{"compound": "interstitial O near the interface of amorphous Al2O3 on amorphous In3GaZn2O8", "system": "3.6 Å into the amorphous Al2O3 from interface 1, bonded to 1 Al + 1 In + 1 O at charge +1, bonded to 3 Al at charge -2", "method": "HISS", "remark": "one site in one model; not converged with the cell's size; its depth differs with its charge; the same calculation in HSE06 missed its lab check", "effective correlation energy U_eff at charge state 0 [eV]": 1.05}
{"compound": "deposition of Ti5Si4(s) from 5 Ti(N(CH3)2)4(g) and 4 SiHCl3(g) with release of 20 CH3NCH2(g), 6 H2(g) and 12 HCl(g)", "method": "optB88-vdW//rev-vdW-DF2", "remark": "this method missed its lab check, putting depositions too far uphill", "electronic energy change of the reaction, ΔE [eV]": 36.30, "thermodynamic driving force as ΔG of reaction at 200 °C, each gas at 1 bar [eV]": 13.40, "thermodynamic driving force as ΔG of reaction at 300 °C, each gas at 1 bar [eV]": 9.34, "thermodynamic driving force as ΔG of reaction at 400 °C, each gas at 1 bar [eV]": 5.27}
{"compound": "bixbyite yttrium sesquioxide", "system": "Bi atom occupying an Y lattice site (Bi_Y), on the Y site with 6 O neighbours at a mean 2.28 Å, net spin 0 μB at charge 0 and 1 μB at charge -1", "method": "r2SCAN meta-GGA", "remark": "one charge is never the lowest (negative U); the host also self-traps holes; such energies were too low in their lab check", "vertical luminescence energy for valence-band hole capture, initial defect charge -1 [eV]": 2.75}
{"compound": "a-HfO2 with OH coverage of 6.7 nm⁻²", "system": "Cl atom (in Cl4Ta; bonded to Ta, and to Hf of the surface) of the adsorbed product of the step O-H* + TaCl5 → O-TaCl4* + HCl, coverage 0.84 per nm²", "method": "PBEsol ΔSCF on r2SCAN+rVV10 geometries", "remark": "its lab check passed, but had no case like this; one small patch, and a learned potential made the glass; the product may have lower forms", "Cl 2p3/2 core ionization energy (relative to the vacuum level of the surface with no adsorbate, calibrated using one experimental peak) [eV]": 203.33}